First-principles data

Measurements on Ti2O3 (α, R-3c) find a formation enthalpy of -1520 kJ/mol (298 K).
Q: What does SCAN+rVV10 give for Ti2O3 (Pbcn, no. 60) (remark: doubtful: it includes the strain energy of another functional's geometry)?
A: The E_f is -3.20 eV atom⁻¹.

Task: estimate the r²SCAN result for palladium substituting for iridium in YIrZn (Cmcm, no. 63) (on 1 of 12 sublattice sites).
Answer: ΔE_sub -0.25 eV

Task: estimate the GAM result for Nb6Fe2CuNi (Fmm2, no. 42) (remark: doubtful: it includes the strain energy of another functional's geometry).
Answer: ΔE_mix vs. Fmmm Nb3FeCu and Fmmm Nb3FeNi 1.782 meV/atom

Q: What does r2SCAN+rVV10 give for the (100) surface of CaRhGa3 (I4mm) (10.5 Å film)?
A: The E_vac − EF is 3.96 eV.